Simulation summary

Mg2PbSnTe4 (P2/m)
functional: DFT-HSE06
average distance from the Te site to its 6 nearest neighbors: 3.104 Å

Ba4PtTeI2 (P2/m)
functional: DFT-r2SCAN
average distance from the Te site to its 6 nearest neighbors: 3.441 Å